Calculated properties

[PBEsol ΔSCF on r2SCAN+rVV10 geometries] bare NiAl (110) substrate, surface Ni atom (bonded to 6 Al and 3 Ni, and to Cl of the adsorbate; 0.2 Å below the adsorbate-free surface's top heavy atom) beside reacted SOCl2 (split into OS (on Al and Ni) and 2 × Cl (on Al and Ni)), adsorbed at an areal density of 1.08/nm² (remark: its lab check passed, but had no case like this; other products may be lower): nickel 2p3/2 electron binding energy below the Fermi level after calibration against a single experimental peak = 852.47 eV, Ni 2p3/2 binding energy shift relative to the substrate peak = -0.40 eV